TaWC [Cm] by r2SCAN meta-GGA => mean atomic volume 13.1 Å³ per atom
cubic SrCaPtAu [F4̄3m, #216] by BLYP => formation energy from the elements -1.04 eV atom⁻¹
tetragonal GeNi₃Si₂ [P4mm, #99] by MACE-MPA-0 (machine-learned potential) => compression modulus 133 GPa
orthorhombic Al₂Sn₂Se₃S [Fmm2, #42], -1.5% strain applied along the [010] axis by r2SCAN meta-GGA => maximum distance from Se to its first-shell neighbors 2.426 angstrom, strain averaged over the two transverse directions 0.468 %